Computed values

Task: estimate the r2SCAN+U result for triclinic RuVF₆ (No. 2).
Answer: shear modulus 34 GPa and Young's modulus E 80 GPa

Q: What does r2SCAN give for Mn2AlSn3Si3 (Cmmm)?
A: The net magnetization is 0.03 μ_B/atom.

Task: estimate the r2SCAN result for In2MoN2 (P63/mmc).
Answer: net magnetization 0.00 μ_B/atom

Task: estimate the r2SCAN+rVV10 result for Ta3SiBi2 (Cm).
Answer: atomic volume 23.1 Å3/atom

Task: estimate the r2SCAN result for a (102̄)-oriented surface of monoclinic diiodine pentoxide (No. 14).
Answer: surface energy 0.30 J/m²

Task: estimate the r2SCAN result for tetragonal YTiN (No. 129).
Answer: ΔEf -1.27 eV/atom

Q: What does r2SCAN+rVV10 give for trigonal Ag₂ScSbO₅ (No. 143)?
A: The ΔEf is -1.76 eV/atom.

Task: estimate the r2SCAN result for BaV3Au (C2/m).
Answer: atomic volume 21.8 Å3/atom

Q: What does r2SCAN+U give for orthorhombic LiCuMg₅NiO₈ (No. 71)?
A: The B0 is 167 GPa.

Q: What does r2SCAN give for hexagonal TiWFe₃Be (No. 186)?
A: The ΔEf is -0.08 eV/atom.

Q: What does r2SCAN give for SrMo2O7 (P1)?
A: The atomic volume is 14.5 Å3/atom.

Q: What does r2SCAN give for trigonal TaFeAl₂ (No. 164)?
A: The maximum on-site magnetic moment is 2.83 Bohr magnetons, the net magnetization is 0.51 T, the absolute value of the spin polarization at EF is 21 % and the energy change from FM to the most stable non-FM ordering is 7 meV per magnetic atom.

Q: What does r2SCAN+rVV10 give for rhombohedral sodium hexafluoroantimonate(V) (No. 148)?
A: The density is 3.83 g cm⁻³, the energy relative to competing phases is -185 meV/atom and the atomisation energy per atom is 3.91 eV/atom.

Task: estimate the r2SCAN+rVV10 result for triclinic BiTeS₄ (No. 1).
Answer: density 4.62 g cm⁻³, energy relative to competing phases 55 meV/atom and atomisation energy per atom 3.03 eV/atom

Task: estimate the r2SCAN+rVV10 result for Al2NbVTe6 (P1).
Answer: ΔEf -0.46 eV/atom

Q: What does r2SCAN+U give for monoclinic K₂Fe₂VO₅(PO₄) (No. 12)?
A: The atomic volume is 14.8 Å3/atom.